Na6O(SeO4)2 (space group Fm-3m, #225) by r2SCAN → nearest neighbours (Se–O) 1.65 Å, nearest neighbours (Na–O) 2.34 Å
Ba6Ag16N (space group Im-3m, #229) by r2SCAN → nearest neighbours (Ba–N) 2.77 Å, nearest neighbours (Ag–Ag) 2.85 Å
Y6GaSe3S2 (space group C2/m, #12) by r2SCAN → nearest neighbours (Y–Ga) 2.79 Å, nearest neighbours (Y–S) 2.80 Å, nearest neighbours (Y–Se) 2.92 Å
LaPd3Al5 (space group Cmcm) by r2SCAN → nearest neighbours (Pd–Al) 2.45 Å, nearest neighbours (La–Pd) 3.40 Å
Sr3Al2WO9 (space group P-3m1, #164) by r2SCAN → nearest neighbours (Al–O) 1.85 Å, nearest neighbours (W–O) 1.92 Å, nearest neighbours (Sr–O) 2.62 Å
Ag6AuSn (space group Pmm2) by r2SCAN → nearest neighbours (Ag–Ag) 2.89 Å, nearest neighbours (Ag–Au) 2.90 Å, nearest neighbours (Ag–Sn) 2.94 Å
YPuO4 (space group P4/mmm, #123) by r2SCAN → nearest neighbours (Pu–O) 2.26 Å, nearest neighbours (Y–O) 2.34 Å
YSn5 (space group Pmmn, #59) by r2SCAN → nearest neighbours (Sn–Sn) 3.10 Å, nearest neighbours (Y–Sn) 3.18 Å